Q: What does r2SCAN meta-GGA give for MgFeF6 (magnesium iron fluoride) (R-3) (under biaxial strain of +1.6% in the (0001) plane)?
A: The density is 3.260 g/cm³, the mean distance to the nearest neighbour is 1.852 Å, the shortest distance from Mg to its first shell of neighbours is 1.985 Å and the longest distance from Mg to its first shell of neighbours is 1.985 Å.